Computed values

Task: estimate the TPSS result for B5AlN6 (space group R3).
Answer: atomic volume 6.7 Å^3/atom